Calculated properties

AgCuSiSr(11-20) surface (space group R3m), 8.4 Å thick film
functional: DFT (LDA)
average DOS within approximately ±0.2 eV of the Fermi level: 0.324 states/eV per atom